Simulation summary

- anatase TiO2 [I41/amd], Al on Ti's site, charge +1, spin 1, about Cs symmetry, nucleus: O with 3 Ti at 1.91 to 2.00 Å, 2.73 Å from the atom with the most spin, mean of 2 alike: r²SCAN on HSE06 geometries (remark: a lower, rearranged state exists) site spin magnetisation (Voronoi-cell integration) 0.042 electrons